{"compound": "K3Pd4F12", "space_group": "P4/mmm", "method": "r²SCAN", "largest atomic moment [μB]": 1.17, "magnetisation [T]": 0.00, "lead of parallel spins over the best other order [meV per magnetic atom]": -213}
{"compound": "V3FeO6", "space_group": "#146", "method": "r2SCAN+U", "largest atomic moment [μB]": 3.84, "magnetisation [T]": 0.11, "lead of parallel spins over the best other order [meV per magnetic atom]": -117}
{"compound": "NbFe4Si2", "space_group": "P42/mnm", "method": "r²SCAN", "largest atomic moment [μB]": 2.42, "magnetisation [T]": 1.21, "size of the spin polarisation at Fermi level [%]": 6, "lead of parallel spins over the best other order [meV per magnetic atom]": 29}
{"compound": "ZrMg4Cu3O12", "space_group": "#204", "method": "r²SCAN", "remark": "the magnetic order is undecided", "largest atomic moment [μB]": 0.26, "magnetisation [T]": 0.18, "lead of parallel spins over the best other order [meV per magnetic atom]": 3}
{"compound": "CrNa2O3", "space_group": "#63", "method": "r2SCAN+U", "largest atomic moment [μB]": 1.41, "magnetisation [T]": 0.00, "lead of parallel spins over the best other order [meV per magnetic atom]": -96.4}
{"compound": "GaFe2O4", "space_group": "#74", "method": "r2SCAN+U", "largest atomic moment [μB]": 3.99, "magnetisation [T]": 0.00, "lead of parallel spins over the best other order [meV per magnetic atom]": -5, "observed": "GaFe2O4 (spinel, Fd-3m): saturation moment per atom = 0.679 μB (quenched)"}
{"compound": "Fe2VB2", "space_group": "#51", "method": "r²SCAN", "remark": "the magnetic order is undecided", "largest atomic moment [μB]": 2.83, "magnetisation [T]": 1.25, "size of the spin polarisation at Fermi level [%]": 4, "lead of parallel spins over the best other order [meV per magnetic atom]": 1}
{"compound": "La2IrAs2", "space_group": "P63/mmc", "method": "r²SCAN", "largest atomic moment [μB]": 0.14, "magnetisation [T]": 0.02, "size of the spin polarisation at Fermi level [%]": 27, "lead of parallel spins over the best other order [meV per magnetic atom]": 4}
{"compound": "CoNaF6", "space_group": "#166", "method": "r2SCAN+U", "largest atomic moment [μB]": 1.52, "magnetisation [T]": 0.00, "lead of parallel spins over the best other order [meV per magnetic atom]": -4}
{"compound": "IrCeGe", "space_group": "#62", "method": "r²SCAN", "largest atomic moment [μB]": 0.61, "magnetisation [T]": 0.17, "size of the spin polarisation at Fermi level [%]": 49, "lead of parallel spins over the best other order [meV per magnetic atom]": 10}
{"compound": "Fe3CoO6", "space_group": "#7", "method": "r2SCAN+U", "largest atomic moment [μB]": 3.89, "magnetisation [T]": 0.00, "lead of parallel spins over the best other order [meV per magnetic atom]": -201}
{"compound": "Ca2N3", "space_group": "R-3m", "method": "PBE", "largest atomic moment [μB]": 0.09, "magnetisation [T]": 0.09, "size of the spin polarisation at Fermi level [%]": 5, "lead of parallel spins over the best other order [meV per magnetic atom]": 3}
{"compound": "PtEuN", "space_group": "#131", "method": "r²SCAN", "largest atomic moment [μB]": 6.62, "magnetisation [T]": 1.49, "size of the spin polarisation at Fermi level [%]": 38, "lead of parallel spins over the best other order [meV per magnetic atom]": 4}
{"compound": "RhPtCa2O6", "space_group": "#12", "method": "r²SCAN", "largest atomic moment [μB]": 0.47, "magnetisation [T]": 0.00, "lead of parallel spins over the best other order [meV per magnetic atom]": -10}
{"compound": "Pt4Mn3Ti", "space_group": "#221", "method": "r²SCAN", "remark": "the magnetic order is undecided", "largest atomic moment [μB]": 3.93, "magnetisation [T]": 0.32, "size of the spin polarisation at Fermi level [%]": 2, "lead of parallel spins over the best other order [meV per magnetic atom]": -117}
{"compound": "ordered Rb0.5Li0.5O2", "space_group": "#122", "method": "r²SCAN", "remark": "the magnetic order is undecided", "largest atomic moment [μB]": 0.32, "magnetisation [T]": 0.27, "lead of parallel spins over the best other order [meV per magnetic atom]": 0.0}
{"compound": "Ga2Fe2Mn3", "space_group": "#139", "method": "r²SCAN", "largest atomic moment [μB]": 3.46, "magnetisation [T]": 0.00, "size of the spin polarisation at Fermi level [%]": 0.0, "lead of parallel spins over the best other order [meV per magnetic atom]": -101.8}
{"compound": "WBrCl2", "space_group": "#15", "method": "r2SCAN+U+rVV10", "largest atomic moment [μB]": 1.91, "magnetisation [T]": 0.00, "lead of parallel spins over the best other order [meV per magnetic atom]": -5}
{"compound": "Fe2ScLiP2", "space_group": "#31", "method": "r²SCAN", "largest atomic moment [μB]": 2.63, "magnetisation [T]": 0.00, "size of the spin polarisation at Fermi level [%]": 0.0, "lead of parallel spins over the best other order [meV per magnetic atom]": -71}
{"compound": "CoFr2O3", "space_group": "#12", "method": "r2SCAN+U", "largest atomic moment [μB]": 2.84, "magnetisation [T]": 0.00, "lead of parallel spins over the best other order [meV per magnetic atom]": -283}
{"compound": "LaCl", "space_group": "#166", "method": "r2SCAN+rVV10", "remark": "the magnetic order is undecided", "largest atomic moment [μB]": 0.27, "magnetisation [T]": 0.16, "size of the spin polarisation at Fermi level [%]": 63}
{"compound": "KTiF4", "space_group": "Cmcm", "method": "r²SCAN", "largest atomic moment [μB]": 0.68, "magnetisation [T]": 0.00, "lead of parallel spins over the best other order [meV per magnetic atom]": -27}
{"compound": "Mn(HCO3)2", "space_group": "Pbca", "method": "r2SCAN+U+rVV10", "largest atomic moment [μB]": 4.23, "magnetisation [T]": 0.00, "lead of parallel spins over the best other order [meV per magnetic atom]": -8}
{"compound": "KMoF3", "space_group": "I4/mcm", "method": "r²SCAN", "largest atomic moment [μB]": 2.11, "magnetisation [T]": 0.00, "lead of parallel spins over the best other order [meV per magnetic atom]": -46}
{"compound": "CoBa2SiO6", "space_group": "#4", "method": "r2SCAN+U", "largest atomic moment [μB]": 2.95, "magnetisation [T]": 0.00, "lead of parallel spins over the best other order [meV per magnetic atom]": -3}
{"compound": "RbKMnF6", "space_group": "F-43m", "method": "r2SCAN+U", "largest atomic moment [μB]": 2.50, "magnetisation [T]": 0.21, "lead of parallel spins over the best other order [meV per magnetic atom]": 0.0}
{"compound": "Co2Cs8Se6I3", "space_group": "#8", "method": "r2SCAN+rVV10", "largest atomic moment [μB]": 2.30, "magnetisation [T]": 0.00, "lead of parallel spins over the best other order [meV per magnetic atom]": -173}
{"compound": "KTiCl3", "space_group": "Pnma", "method": "r2SCAN+rVV10", "largest atomic moment [μB]": 1.36, "magnetisation [T]": 0.00, "lead of parallel spins over the best other order [meV per magnetic atom]": -113}
{"compound": "FeTlCs2Cl6", "space_group": "#225", "method": "r2SCAN+rVV10", "largest atomic moment [μB]": 3.95, "magnetisation [T]": 0.00, "lead of parallel spins over the best other order [meV per magnetic atom]": -37.8}
{"compound": "GdCu4Al8", "space_group": "I4/mmm", "method": "r²SCAN", "largest atomic moment [μB]": 7.14, "magnetisation [T]": 0.00, "size of the spin polarisation at Fermi level [%]": 0.0, "lead of parallel spins over the best other order [meV per magnetic atom]": -5}
{"compound": "ScFeSi2O7", "space_group": "#5", "method": "r2SCAN+U", "largest atomic moment [μB]": 4.06, "magnetisation [T]": 0.00, "lead of parallel spins over the best other order [meV per magnetic atom]": -7}
{"compound": "FeGe2TaO8", "space_group": "#6", "method": "r2SCAN+U", "largest atomic moment [μB]": 3.93, "magnetisation [T]": 0.00, "lead of parallel spins over the best other order [meV per magnetic atom]": -12.4}